MoS2, sheet, +4% biaxial strain in its plane; HSE06 hybrid DFT; computed lowest direct bandgap 1.796 eV
eitelite Na2MgC2O6, external pressure of 5 GPa; HSE06+D3(BJ)-ATM; computed lowest direct bandgap 6.726 eV